Simulation summary

4H-CSi, S_C-O_C pair, 4H polytype, charge +1, spin 1/2, on the hexagonal site of C and the hexagonal site of C, about C1 symmetry, nucleus: Si with 3 C at 1.83 to 1.85 Å and 1 S at 2.17 Å, 4.55 Å from the atom with the most spin
functional: r2SCAN on HSE06 geometries
remark: probably depends on the cell's size; sensitive to the k-mesh; rough, as it's sensitive to the k-mesh; the isotropic part lacks core polarization
isotropic part of the ²⁹Si hyperfine tensor: -50.0 MHz
anisotropic part b of the silicon-29 hyperfine interaction (where A∥ = a + 2b): -1.04 MHz